crystal	space group	system	method	near-Fermi-level density of states (DOS, window half-width ≈ 0.4 eV) [states/eV per atom]
SrRh4P3 (strontium rhodium phosphide)	P4/mmm, #123	neutral V_Rh, periodic cell with 32 atoms	r2SCAN-L	0.438
AgCu2AlIn3 intermetallic	Amm2, #38	-	DFT (r2SCAN)	0.352
LaSn2O6 (lanthanum tin oxide)	I-42m, #121	-	DFT (LDA)	0.691
MgLa2Sn9 intermetallic	P4/mmm, #123	neutral Mg_La, periodic cell with 24 atoms	r2SCAN+SOC	0.452
Pt4Pd3Al	C2/m	Ga substituting for Al, 1 in 4	DFT (r2SCAN)	0.920
La5Pb3S (lanthanum lead sulfide)	P6_3/mcm, #193	neutral S_i, periodic cell with 36 atoms	DFT (r2SCAN)	0.572
Pt2Zr2SSe7	P3m1, #156	Sb_Se (site 3 of 7), 1-in-21 replacement	mTASK	0.175
TiZrTe2Se2	P2/m, #10	-	DFT (LDA)	0.416
Au7AgIn6Sn2 intermetallic	Pmm2, #25	neutral V_Au (site 2 of 5), periodic cell with 32 atoms	DFT-PBEsol	0.336
SrTa3O6 (strontium tantalum oxide)	R3m, #160	-	DFT-PBEsol	0.412
Hf3Zr3In intermetallic	P6_3/m, #176	Pb_In, 1-in-4 replacement	DFT-PBEsol	1.051
NbSi4C5	I-4m2, #119	-	GFN1-xTB (tight binding)	0.345